[transition-state theory on rev-vdW-DF2//r2SCAN+rVV10] amorphous HfO2 with 6.7 OH per nm², reaction C2H3O2* + H2O → AcOH + OH* at a full inhibitor layer of acetic acid (bound by AcOH + OH* → C2H3O2* + H2O; 6.7 per nm²), 1.19 nm² cell, gas at 10 Pa (remark: r2SCAN+rVV10 missed its lab check on layers' densities and losses; a lower path may exist; an unconfirmed saddle; one patch of a glass that a learned potential made; the loss may only thin the layer; the top comes before the co-reactant splits; with estimated vibrations): log10 of the net rate per site in s⁻¹ at 150 °C, ignoring competing reactions = -5.5, log10 of the net rate per site in s⁻¹ at 250 °C, ignoring competing reactions = -3.8, log10 of the net rate per site in s⁻¹ at 350 °C, ignoring competing reactions = -2.7, log10 of the net rate per site in s⁻¹ at 450 °C, ignoring competing reactions = -1.8
[transition-state theory on rev-vdW-DF2//r2SCAN+rVV10] clean Ru(0001) surface, bis(ethylcyclopentadienyl)ruthenium adsorbed on a full inhibitor layer of butyl(dimethylamino)dimethylsilane (bound by SiMe2(nBu)(NMe2) → SiC8H20N* + ½ H2; 1.9 per nm²), less one molecule per cell,, in-plane cell area 1.57 nm², pressure of the gas 10 Pa (remark: not checked against measurements; the inhibitors move aside, over an unknown barrier; with estimated vibrations): log₁₀ of the equilibrium fractional surface coverage of the undissociated molecule at 250 °C, reactions excluded = -5.4
[r2SCAN+rVV10] bare Rh(111), MoO2Cl2 adsorbed, 0.99 nm² cell (remark: r2SCAN+rVV10's magnetism here may be an artefact): closest Mo···Rh contact, Mo of the molecule to Rh of the surface = 2.66 Å, closest Cl···Rh contact, Cl of the molecule to Rh of the surface = 2.37 Å, closest O···Rh contact, O of the molecule to Rh of the surface = 2.08 Å, max. Δd/d0 of the molecule's Mo-Cl bonds on adsorption = 10 %, net Bader charge of the adsorbed molecule = -0.57 e
[transition-state theory on HSE06-D3(BJ)//r2SCAN+rVV10] OH-terminated amorphous Ta₂O₅ (4.7 OH nm⁻²), reaction O-H* + Ru(cymene)(chd) → O-Ru(cymene)(chd·H)* (Ru(cymene)(chd) = (1,3-cyclohexadiene)(p-cymene)ruthenium), in-plane cell area 1.27 nm², pressure of the gas 10 Pa (remark: r2SCAN+rVV10 missed its lab check on sticking probabilities; a lower path may exist; one patch of a glass that a learned potential made; other bonds change too; the product can fall back, so it assumes a further step that takes 1 s; the slab has a lower form): log10 of the net rate per site in s⁻¹ at 150 °C, ignoring competing reactions = -7.9, log10 of the net rate per site in s⁻¹ at 250 °C, ignoring competing reactions = -6.9, log10 of the net rate per site in s⁻¹ at 350 °C, ignoring competing reactions = -8.1, log10 of the net rate per site in s⁻¹ at 450 °C, ignoring competing reactions = -9.3